Calculated properties

Within r2SCAN+rVV10, C$_{6}$H$_{10}$O$_{3}$ in #145 is found to have an average electron effective mass of 5.10 mₑ.
PdSO$_{4}$ in #15 was studied in r²SCAN, where its average electron effective mass equals 3.90 mₑ.
MgMn2O(PO4)2 in Pnma was studied in r2SCAN+U, where its average electron effective mass equals 1.40 mₑ.
Within r2SCAN+rVV10, GeSbTe$_{3}$ in #148 is found to have an average electron effective mass of 0.12 mₑ.
Mn$_{2}$PbK$_{3}$F$_{9}$ in #164 was studied in r2SCAN+U, where its average electron effective mass equals 2.00 mₑ.
RbKPoSe4 in Cm was studied in r2SCAN+rVV10, where its average electron effective mass equals 0.46 mₑ.
Within r²SCAN, PbK$_{2}$O$_{3}$ in #62 is found to have an average electron effective mass of 0.53 mₑ.
Within r²SCAN, Na4Pd3O8 in R-3m is found to have an average electron effective mass of 1.80 mₑ.
UOS in P213 was studied in r²SCAN, where its average electron effective mass equals 9.50 mₑ.
Within r2SCAN+U, Ba4Fe3MoO12 in P4/mmm is found to have an average electron effective mass of 0.91 mₑ.
WVCa$_{2}$O$_{6}$ in #12 was studied in r2SCAN+U, where its average electron effective mass equals 1.20 mₑ.
Rb$_{6}$IBr$_{2}$Cl$_{3}$ in #12 was studied in r2SCAN+rVV10, where its average electron effective mass equals 0.40 mₑ.
In$_{2}$RaTe$_{4}$ in #97 was studied in r2SCAN+rVV10, where its average electron effective mass equals 0.27 mₑ.
Ni$_{2}$NaAtO$_{6}$ in #146 was studied in r2SCAN+U, where its average electron effective mass equals 0.60 mₑ.
Within r2SCAN+U, FeGd$_{2}$SbO$_{7}$ in #74 is found to have an average electron effective mass of 3.60 mₑ.
Within r²SCAN, OsScLi$_{4}$O$_{6}$ in #5 is found to have an average electron effective mass of 6.70 mₑ.
Within r2SCAN+rVV10, CuLaBaS$_{3}$ in #63 is found to have an average electron effective mass of 0.65 mₑ.
K3Nd2AcTe6 in C2/m was studied in r2SCAN+rVV10, where its average electron effective mass equals 0.50 mₑ.
Within r2SCAN+U+rVV10, C$_{3}$H$_{3}$MnNaO$_{6}$ in #198 is found to have an average electron effective mass of 23.00 mₑ.
Within r2SCAN+rVV10, PuCdTl$_{2}$Se$_{4}$ in #10 is found to have an average electron effective mass of 5.20 mₑ.
rutile-type ZrO2 in P42/mnm was studied in r²SCAN, where its average electron effective mass equals 0.99 mₑ.
Within r²SCAN, ZnHg$_{2}$BaF$_{8}$ in #10 is found to have an average electron effective mass of 0.51 mₑ.
BaCaReN3 in P63/mmc was studied in r²SCAN, where its average electron effective mass equals 2.20 mₑ.
Within r²SCAN, Pb2TeO5 in C2/c is found to have an average electron effective mass of 0.50 mₑ.